crystal; space group; functional; computed band gap [eV]
Ga2SiTe5; Pnnm; r²SCAN+rVV10; 0.74